HSE06 hybrid DFT gives the neutral point defect Au_Ag in Ag2AuSn (space group P4/mmm) (vs. pure elements, 32 atoms/cell) (remark: doubtful: it includes the strain energy of another functional's geometry) a defect formation energy of 0.01 eV.
SevenNet-0+D3(BJ) (machine-learned potential) gives the neutral point defect Al_In in AlInN4Sc2 (space group Cmmm) (vs. pure elements, 48 atoms/cell) a defect formation energy of -2.06 eV.
r2SCAN meta-GGA gives the neutral point defect Ca_i in Ca6Mg2N (space group Fm-3m) (vs. pure elements, 36 atoms/cell) (remark: doubtful) a defect formation energy of 2.62 eV.
DFT (PBEsol) gives a neutral In-on-Mg antisite in SrMg2In9 (space group P4/mmm) (24-atom cell, from the pure elements) a defect formation energy of 0.28 eV.
DFT (PBEsol) gives the neutral point defect v_B (site 1 of 2) in B2Fe2NbTa (space group Amm2) (vs. pure elements, 30 atoms/cell) a defect formation energy of 2.86 eV.
DFT (PBEsol) predicts that the neutral point defect Sc_Y (site 2 of 2) in O9Sc4Y2 (space group Cm) (vs. pure elements, 30 atoms/cell) has a defect formation energy of 0.14 eV.
DFT (PBEsol) predicts that the neutral point defect Nb_Zr (next to 1 C and 5 N) in CN5NbZr5 (space group P4/mmm) (vs. pure elements, 48 atoms/cell) has a defect formation energy of 1.41 eV.
optB88-vdW predicts that the neutral point defect v_Se (3-fold site) in BaCu4Se3 (space group Cmcm) (vs. pure elements, 32 atoms/cell) (remark: doubtful: it includes the strain energy of another functional's geometry) has a defect formation energy of 2.07 eV.
MACE-MPA-0 (machine-learned potential) predicts that the neutral point defect v_In (site 2 of 4) in As3In4N (space group P2_1) (vs. pure elements, 32 atoms/cell) has a defect formation energy of 1.22 eV.
SevenNet-l3i5 (machine-learned potential) gives the neutral point defect v_N in In2Mg4N (space group I4_1/amd) (vs. pure elements, 28 atoms/cell) a defect formation energy of 2.03 eV.
DFT (PBEsol) gives the neutral point defect v_O (site 5 of 8) in In2Mg3O8Sn (space group Cm) (vs. pure elements, 28 atoms/cell) a defect formation energy of 4.27 eV.
PET-MAD-S 1.6 (machine-learned potential) gives the neutral point defect v_Ba (8-fold site) in Ba5BiGe2 (space group I4/mcm) (vs. pure elements, 32 atoms/cell) a defect formation energy of 1.46 eV.